formula  symmetry  case  method  ΔE<sub>sub</sub> [eV]
HfPt<sub>9</sub>Zn<sub>2</sub>  No. 123  Au<sub>Pt</sub> (site 3 of 4), 1 in 18  PET-OMat-S (machine-learned potential)  0.27
A15 trichromium silicide  -  Ir<sub>Cr</sub>, 1 in 24  SevenNet-l3i5 (machine-learned potential)  0.09
CGe<sub>3</sub>Si  No. 8  N<sub>C</sub> (next to 3 Ge and 1 Si), 1 in 6  PET-OMat-S (machine-learned potential)  -0.54
GaIn<sub>2</sub>P<sub>2</sub>Sb  No. 8  Zn<sub>In</sub> (next to 3 P and 1 Sb), 1 in 12  r²SCAN  0.19